Calculated properties

formula  space group  system  method  remark  result
gaseous In(NH3)  -  name: ammineindium  G0W0@ωB97X-D3(BJ)//ωB97X-D3(BJ)  not checked against measurements  ionisation energy of occupied level 7, counted from the highest, degenerate levels grouped 28.6 eV
Ru(0001) with no preadsorbed species  -  band of the rock of CH3 bonded to N (the lower in wavenumber of 2 such; one mode per cell) at the reacting site after the step NMe2* → MeN=CH2* + H* (earlier: NMe2 is adsorbed alone), 1.0 nm² cell  PBEsol  not checked against measurements; the product may have lower forms  IR intensity per cell from the dynamic dipole normal to the surface 0.0 km/mol
the reaction Si3H8* → SiH3SiHSiH3* + H* on Si-terminated MnP-type RhSi(011) (axes b < a < c) precovered with 4.4 PF3 per nm²  -  1.58 nm² cell  rev-vdW-DF2  this method missed its lab check on clean surfaces' barriers; an adsorbed state may be short-lived  reverse reaction barrier with respect to separately adsorbed products 0.37 eV
non-crystalline Ga-Zn oxide of metal composition Ga:Zn = 1:1  -  O atom (bonded to 2 Ga and 2 Zn; 3.63 Å from the defect) at interstitial H (charge -1; as H on metal; nearest metals Zn at 1.7 Å, Zn at 1.7 Å, Ga at 2.6 Å, Ga at 3.0 Å and Zn at 3.4 Å)  HSE06 on r²SCAN geometries  such values missed their lab check; a learned potential made the glass; the structure isn't a minimum in HSE06; usually not the lowest form at this charge  ¹⁷O quadrupole coupling constant (C_Q) -3.55 MHz
reactant complex of the gas-phase ligand exchange Co(tmeda)Cl2 + Al(CH3)3 → Co(tmeda)(CH3)Cl + Al(CH3)2Cl  -  quartet; tmeda: tetramethylethylenediamine  r²SCAN-D4//ωB97X-D3(BJ)  not checked against measurements  298 K enthalpy referenced to the isolated reactants -72.7 kJ/mol
InGaZnO4  -  recoiling O atom, layered, Ga/Zn-ordered structure, axes b < a < c, bonded to 2 Ga and 2 Zn, 182-atom cell at 0 K, kicked along [1 -0.3 -0.75], 42° from pointing at a bonded neighbour, on a line that passes 0.3 Å from the O atom 2.6 Å ahead, one trajectory after a recoil of 24.8 eV  RPBE on r²SCAN geometries  not checked against measurements; may be off, as a trajectory didn't conserve energy well; may depend on the k-points and the cell's size  trajectory's peak potential energy above that of the defect-free crystal 15.66 eV
reaction Rh(CH2CHCHCH2)(Cp)* → Rh(CH2CHCCH2)(Cp)* + H* on Rh(211) precovered with 7.9 O per nm²  -  1.78 nm² cell  RPBE//rev-vdW-DF2  the surface itself rearranges; the layer rearranges into a higher form than its reference, and a lower one may exist; the reactant is unbound in this method, so this means little  activation energy from the adsorbed reactant 0.68 eV
reaction Ti(CH3)2(Cp)* → Ti(CH3)2* + (Cp)* on Si/Ti-terminated C54-TiSi2(131) (axes a < b < c)  -  -  rev-vdW-DF2  this method puts whole depositions too far uphill  reaction energy E_rxn, non-interacting separate adsorbates -0.48 eV
TiB2  P6/mmm  Cl bound to the Ti vacancy, Cl next to 6 B and 2 Ti, including the vacancy's formation, Cl taken from Cl2 gas, removed Ti referred to the pure element  RPBE on rescaled r²SCAN geometries  not checked against measurements  E_sol (no ZPE) 10.23 eV; solution energy including r2SCAN zero-point energy 10.27 eV
C  Fd-3m  Co substitutional (Co_C), net spin 2 μB at charge -1 and 3 μB at charge -2  HISS  -  mass-weighted atomic displacement between the relaxed -1 and -2 charge states 0.80 amu^½ Å; largest shift in atomic position between the relaxed -1 and -2 charge states 0.10 Å
N-terminated ε-TaN(10-11) surface with one N atom 4.8 Å below it replaced by Ga  -  -  RPBE on rescaled rev-vdW-DF2 geometries  the same calculation in rev-vdW-DF2 missed its lab check on pure metals  Ga-for-N substitution energy relative to gas-phase GaH3 less 3/2 H2 (Ga source) and gas-phase NH3 less 3/2 H2 (N sink) 5.38 eV
thermal ALD of MoSi2 on Mo/Si-terminated tetragonal MoSi2(110) from MoF6, then SiHCl3, then H2  -  doses: 10 Pa for 2 s then 100 Pa for 10 s then 100 Pa for 10 s, with 5 s purges  a mean-field microkinetic model on optB88-vdW//rev-vdW-DF2 (worse than guessing on published processes)  this model missed its lab check; some by-products' volatility is assumed; saturation is unsure, as dense layers rebuild the surface; the window has gaps; a dose's limit may be the assumed depth at some temperatures; near this end, the outcome rests on a by-product's vapour pressure, which is very unsure  lower limit of the ALD temperature window (scanned from 50 to 400 °C) 50 °C
Ge(100)-(2×1) with H-saturated dimers (1 H on each dimer Ge)  -  recoil ejection of Ge from the surface, kick along the outward normal to the Ge atom, which has 4 Ge-Ge bonds to the surface and lies 2.72 Å below the highest atom, 1.28 nm² cell at 0 K  PBEsol on r²SCAN geometries  the same calculation in r2SCAN missed its lab check on differences between elements' cohesive energies  rigid dissociation energy for loss of neutral Ge (no atoms relaxed) 7.64 eV
single O adatom on the Au(111) surface  -  -  RPBE  not checked against measurements  E_b of the adatom relative to the free atom (negative = bound) -2.809 eV
gas-phase protolysis Co(EtCp)2 + N2H4 → Co(NH2NH)(EtCp) + EtCpH  -  EtCpH: 1-ethylcyclopentadiene  transition-state theory with Eckart tunneling on PW6B95-D3(BJ)//ωB97X-D3(BJ)  the same calculation in ωB97M-V missed its lab check on rates  log10 rate constant (cm3 molecule-1 s-1, 100 °C, high-P limit) -32.9; log10 rate constant (cm3 molecule-1 s-1, 200 °C, high-P limit) -29.1; log10 rate constant (cm3 molecule-1 s-1, 300 °C, high-P limit) -26.6; log10 rate constant (cm3 molecule-1 s-1, 400 °C, high-P limit) -24.8
non-crystalline In-Ga oxide of metal composition In:Ga = 2:1  -  O atom (bonded to 1 In and 3 Ga; 2.66 Å from the defect) at an O vacancy holding two H (charge +2; as one H on metal and a hydroxyl; the missing O was bonded to 1 In and 2 Ga; nearest metals Ga at 2.0 Å, Ga at 2.1 Å, In at 2.4 Å, In at 3.0 Å and Ga at 3.7 Å)  r2SCAN  not checked against measurements; a learned potential made the glass; without the cell's charged background, about 0.2 eV higher per unit of positive charge; with the core hole its sign may differ  O 1s BE shift (initial state only) vs. mean O BE of the defect-free film 0.82 eV; initial-state chemical shift of the O 1s XPS binding energy from the same atom's defect-free value 0.10 eV
Nb4N3  I4/mmm  In on N's site, the lowest of the inequivalent sites, rich limits set by the pure elements or spontaneous vacancies, ignoring other compounds  RPBE on r²SCAN geometries  not checked against measurements  solution energy of In under Nb-rich conditions, relative to bulk In 7.44 eV; solution energy of In under N-rich conditions, relative to bulk In 9.27 eV
hydroxylated α-Al2O3(0001), with 15.3 bridging OH per nm²  -  gain peak (mostly the O-H stretch of hydrogen-bonded OH bonded to two Al) in the infrared difference spectrum (after less before, reacting groups only, field normal to the surface, 20 cm-1 line width) of the step O-H* + SiH3(NSi2H6) → O-SiH3* + disilazane, 1.4 nm² cell  r²SCAN+rVV10  such values missed their lab check in r2SCAN+rVV10; the product may have lower forms  harmonic frequency 3776 cm⁻¹
polar orthorhombic (Pca21) ZrO2 with Sc on 12.5% of the cation sites and Mo on 6.25% of the cation sites  -  stress-free, one quasi-random Zr26Sc4Mo2O64 cell, uniform polarization reversal with oxygen crossing the cation planes, through Pbcm  PBEsol  not checked against measurements  energy barrier for polarization reversal 143.1 meV per formula unit; end-point energy difference of the switching path (final minus initial) at fixed dopant arrangement 0.2 meV per formula unit; P_sp (half the switching charge along c) 71.1 μC cm⁻²
diamond cubic Si  -  Sn-Zn pair (Sn_Si–Zn_Si), net spin 1 μB at charge -1 and 0 μB at charge -2  r2SCAN  such energies were too low in their lab check  vertical absorption energy for exciting an electron from the defect at charge -2 to the conduction band 0.16 eV; classical (Franck-Condon) emission energy for radiative hole capture at charge -2 0.62 eV
the aqueous reaction H2O2 + Ge(GeH3)2(OGeH3)2 → H2O + Ge(GeH3)(OGeH3)3  -  undissociated molecules at 1 mol/L in pure water, no explicit solvent  PBE0-D3(BJ)/SMD//B3LYP-D4  checked against only a few measurements  ΔG at 25 °C -360.9 kJ/mol
clean (100) surface of TiN  -  reaction AlEt3 → AlEt2* + Et* (dissociative adsorption), 1.16 nm² cell  r²SCAN+rVV10  not checked against measurements  adsorption energy before reaction (negative if bound) -2.30 eV; reaction energy relative to the separated reactants -1.02 eV; energy change from the separated reactants to the product, at the best site located -1.37 eV
4H-SiC  -  S-F pair (S_C–F_i), 4H polytype, charge 0, spin 1/2, on the hexagonal site of C, about Cs symmetry, nucleus: C with 4 Si at 1.88 to 1.89 Å, 3.55 Å from the atom with the most spin, mean of 2 alike  PBEsol on HSE06 geometries  probably depends on the cell's size; a mean over unlike nuclei or directions  isotropic ¹³C hyperfine coupling constant 29.6 MHz; b(¹³C) (where A∥ = a + 2b) 0.11 MHz; Voronoi spin population of the atom 0.006 electrons
ZrCp(NMe2)3 adsorbed on fluorinated bixbyite In2O3(111), with 3.4 bridging F per nm²  -  coverage 0.56 per nm², intact  r²SCAN+rVV10  a bond of the surface opens  surface deformation energy 1.39 eV; deformation energy of the adsorbate 1.79 eV; interaction energy of the strained adsorbate and surface in the distortion/interaction analysis -5.94 eV; change in nonlocal dispersion energy on adsorption -1.02 eV